Calculated properties

Task: estimate the M06-SX result for InBiV2O8 (space group I-4, tetragonal).
Answer: calculated minimum direct band gap 4.136 eV